Computed values

Calculations on SnAsS3 in R-3, #148 (on the lattice of SnPS3) with LDA yield an average electron effective mass of 0.37 mₑ. With r²SCAN, we obtain for CdZn4Se3Te2 in Cm (+0.8% biaxial strain in the (001) plane) an average electron effective mass of 0.11 mₑ. With r²SCAN, we obtain for CdGaAlSe3Te in P1 an average electron effective mass of 0.19 mₑ. With HSE06, we obtain for Na3TeF in Pm-3m, #221 (+1.5% biaxial strain in the (001) plane, other dimensions held) an average electron effective mass of 0.25 mₑ. With PBEsol, we obtain for SrSnZr2O6 in R3, #146 (at 4 GPa) an average electron effective mass of 0.75 mₑ. Calculations on Rn in Fm-3m, #225 with r2SCAN+D3(BJ) yield an average electron effective mass of 0.32 mₑ. Calculations on ordered NiBr0.5Cl1.5 in P1, #1 (P1 order with 36% unlike pairs) with MS1 yield an average electron effective mass of 1.44 mₑ. With LDA, we obtain for In6AlAs2P5 in Cm, #8 an average electron effective mass of 0.04 mₑ. With r²SCAN, we obtain for Al5InNP3As2 in Pm an average electron effective mass of 0.21 mₑ. Calculations on In6Te2Se3S in P3m1, #156 with r2SCAN+D3(BJ) yield an average electron effective mass of 0.12 mₑ. With LAK, we obtain for Sc2In2As3F3 in C2, #5 an average electron effective mass of 0.24 mₑ. Calculations on Cd4SSe2Te in P-4m2, #115 (-0.5% uniaxial strain along [001]) with r²SCAN yield an average electron effective mass of 0.10 mₑ. Calculations on CsSn2Br5 in I4/mcm, #140 (+3% uniaxial strain along [110]) with r²SCAN yield an average electron effective mass of 0.43 mₑ. With PBEsol+D3(BJ), we obtain for CsICl6 in R-3, #148 (-1.5% biaxial strain in the (0001) plane) an average electron effective mass of 1.07 mₑ. With PBEsol, we obtain for Ba3SnO5 in P-43m, #215 (on the lattice of Ba3GeO5) an average electron effective mass of 0.43 mₑ. Calculations on MgGeO3 in Pbca (-2.25% biaxial strain in the (001) plane) with rev-vdW-DF2 yield an average electron effective mass of 0.38 mₑ. With PBEsol, we obtain for MgIn2GeN4 in I-42m, #121 an average electron effective mass of 0.11 mₑ. With r2SCAN+D3(BJ), we obtain for kesterite-type Cu2ZnSiS4 (on the lattice of Cu2ZnGeS4) an average electron effective mass of 0.23 mₑ. Calculations on cubic perovskite CsPbBr3 with PBEsol yield an average electron effective mass of 0.19 mₑ. With r2SCAN+D3(BJ), we obtain for C2H3N in Cmc21, #36 (at 3 GPa) an average electron effective mass of 0.97 mₑ. With mTASK, we obtain for C14N2H6SeO in P1, #1 an average electron effective mass of 0.44 mₑ. Calculations on AgZnTaO4 in I-4, #82 with r²SCAN yield an average electron effective mass of 0.53 mₑ. With r²SCAN, we obtain for SrCaSiO4 in Cmcm, #63 an average electron effective mass of 0.59 mₑ. With LDA, we obtain for CS14 in R-3m, #166 (+3% biaxial strain in the (0001) plane, other dimensions held) an average electron effective mass of 0.78 mₑ. With HSE06+D3, we obtain for C12H6N2O2S in P21/c, #14 (at 2 GPa) an average electron effective mass of 3.33 mₑ. Calculations on Sc2YAlN4 in Cm, #8 with HLE17 yield an average electron effective mass of 0.40 mₑ. With PBEsol, we obtain for a 2D sheet of ordered W0.5Mo0.5O3 (+1.6% biaxial strain in its plane) an average electron effective mass of 0.60 mₑ. With r2SCAN+D3(BJ), we obtain for Se2Te in C2 an average electron effective mass of 0.14 mₑ. Calculations on CsRb2MnO4 in I-4, #82 with PBEsol yield an average electron effective mass of 1.33 mₑ. Calculations on Na2YBiTe4 in P2/m, #10 with HSE06 (remark: doubtful) yield an average electron effective mass of 0.20 mₑ. Calculations on MgGeAs2 in I-42d (+2.4% biaxial strain in the (100) plane, other dimensions held) with LDA yield an average electron effective mass of 0.04 mₑ. With r²SCAN, we obtain for Na2AgTlF6 in R3, #146 (-2% biaxial strain in the (11-20) plane) an average electron effective mass of 0.61 mₑ.